Computed values

Within r2SCAN+rVV10, a Br atom (bonded to Al of the surface; accepting an H bond from O) of reacted HBr (split into Br (on Al) and H (on O)) on hydroxylated α-Al2O3(0001) substrate with 5.1 × 10¹⁴ terminal and 5.1 × 10¹⁴ bridging OH groups per cm² (areal coverage of 0.73 per square nanometer) (remark: other products may be lower) is found to have a r(Br_ads–Al_surf) of 2.47 Å, a H···A distance as acceptor A in O–H···A of 2.21 Å and a z − z(top heavy atom of the adsorbate-free surface) of 0.4 Å.